Co solute at a Σ17 [001](410) symmetric tilt GB in fcc Cu (0.79 nm² per solute atom) was studied in DFT-r2SCAN (remark: only its sign was checked against measurements), where its ΔW_sep per solute atom (Rice-Wang), solute at the most stable site of either fracture surface, negative for embrittlement equals 0.13 eV and its W_sep(segregated) − W_sep(clean), solute at the lowest-energy site on either fracture surface equals 0.03 J/m2. a bcc Mo bicrystal with P at its Σ3 (110) twist boundary (0.84 nm² per solute atom) was studied in DFT-PBEsol (remark: only its sign in r2SCAN was checked against measurements), where its Rice-Wang strengthening energy per solute atom (positive = strengthening, negative = embrittling), solute left at its as-cleaved site equals -1.44 eV. Within RPBE, Ag at the Σ5 (310)[001] symmetric tilt grain boundary in fcc Rh (one solute atom per 0.91 nm²) (remark: only its sign in r2SCAN was checked against measurements) is found to have a ΔW_sep per solute atom (Rice-Wang), solute at the most stable site of either fracture surface, negative for embrittlement of -0.94 eV. substitutional Ag at the Al site of the Σ5 (310)[001] symmetric tilt grain boundary in CsCl-type RuAl (0.84 nm² per solute atom) was studied in RPBE (remark: not checked against measurements), where its Rice-Wang strengthening energy per solute atom (positive = strengthening, negative = embrittling), solute left at its as-cleaved site equals -0.28 eV. Within DFT-PBEsol, the F-doped (10-11)[1-210] symmetric tilt GB in hcp Ru (0.66 nm² per solute atom) (remark: only its sign in r2SCAN was checked against measurements) is found to have a Rice-Wang strengthening energy per solute atom (positive = strengthening, negative = embrittling), solute left at its as-cleaved site of -3.21 eV.